Within GGA-PBE, the (11-20) surface plane of rhombohedral TaNbCN (space group #160) (9.5 Å thick film) is found to have a surface energy γ of 2.6 J/m^2.
The (11-20) surface of ZrNb3C2N2 (space group P3m1) (7.7 Å film) was studied in PET-OMat-S (machine-learned potential), where its surface energy γ equals 2.6 J/m^2.
Within GGA-PBEsol, the (11-20) surface plane of trigonal platinum palladium nickel silicide (PtPdNi$_{2}$Si$_{2}$) (space group #156) (7.7 Å thick film) (remark: doubtful: it includes the strain energy of another functional's geometry) is found to have a surface energy γ of 1.8 J/m^2.
Within r²SCAN, the (001) surface of TaW2 (space group Fmmm) (13.6 Å film) (remark: doubtful: it includes the strain energy of another functional's geometry) is found to have a surface energy γ of 3.5 J/m^2.
Within SevenNet-l3i5+D3(BJ) (machine-learned potential), the (1 1 1) surface plane of cubic copper oxide (Cu$_{2}$O) (space group #224) (9.8 Å thick film) is found to have a surface energy γ of 1.2 J/m^2.
Within SevenNet-l3i5 (machine-learned potential), the (0 0 1) surface plane of FeSi-type RuSi (11.7 Å thick film) is found to have a surface energy γ of 1.8 J/m^2.
Experimentally, TiO2 (rutile, P42/mnm) has a mean surface energy of 2.2 J/m² (anhydrous surface). The (110) surface of TiO2(B) (space group C2/m) (10.7 Å film) was studied in r²SCAN, where its surface energy γ equals 0.8 J/m^2.
Within GGA-PBE, the (0 0 1) surface plane of rutile-type IrO$_{2}$ (6.3 Å thick film) (remark: doubtful: it includes the strain energy of another functional's geometry) is found to have a surface energy γ of 2.2 J/m^2.
The (0 0 1) surface plane of orthorhombic copper selenide (CuSe$_{2}$) (space group #58) (9.5 Å thick film) was studied in PBE+D3(BJ) (remark: doubtful: it includes the strain energy of another functional's geometry), where its surface energy γ equals 0.7 J/m^2.
The (0 0 1) surface plane of orthorhombic NbPS (space group #71) (12.0 Å thick film) was studied in CHGNet 0.3.0 (machine-learned potential), where its surface energy γ equals 1.0 J/m^2.
The (0 1 0) surface plane of orthorhombic ordered GaAs$_{0.5}$Sb$_{0.5}$ (space group #26) (21.9 Å thick film) was studied in PET-OMat-S (machine-learned potential), where its surface energy γ equals 0.4 J/m^2.
Within GGA-PBE, the (11-20) surface plane of rhombohedral ordered In$_{0.8}$Ga$_{0.2}$As$_{0.8}$Sb$_{0.2}$ (space group #160) (6.5 Å thick film) (remark: doubtful: it includes the strain energy of another functional's geometry) is found to have a surface energy γ of 0.5 J/m^2.